Calculated properties

formula & space group & system & method & average nearest-neighbor distance at the 14-coordinate Mo site [angstrom] \\
\hline
MoWCoAl₆ & P2 & - & r2SCAN & 2.854 \\
Mo16AgAu & C2/m & on the lattice of Ta16AgAu & r2SCAN & 3.041 \\